[DFT (r2SCAN)] SrCr2C2 [I4/mmm], -1% biaxial strain in the (001) plane: frequency of the lowest Γ-point optical mode (negative values denote imaginary frequencies) = 75.39 cm⁻¹
[rigid-ion Morse (force field)] Mg2Zn3O5 [R3m]: frequency of the lowest Γ-point optical mode (negative values denote imaginary frequencies) = 54.07 cm⁻¹
[PBEsol+SOC] CaAsH [P21/m], on the lattice of SrAsH: frequency of the lowest Γ-point optical mode (negative values denote imaginary frequencies) = 68.69 cm⁻¹
[AM05] Ni2AuAg [Fm-3m]: frequency of the lowest Γ-point optical mode (negative values denote imaginary frequencies) = 138.4 cm⁻¹